When the band of the Si-H stretch of SiH bonded to three Si (one mode per cell) at the reacting site after the step BH3(g) + H* → BH2* + H2(g) (at a surface Ge atom next to Si) on H:Si(001)-2×1 (supercell cross-section 2.4 nm²) is calculated with rev-vdW-DF2 (remark: the product may have lower forms), the harmonic normal-mode frequency is 2110 cm^-1.